With DFT-LDA, we obtain for Na₂TlInF₆ (space group R3, #146) (remark: doubtful: it includes the strain energy of another functional's geometry) a formation energy of -2.62 eV/atom.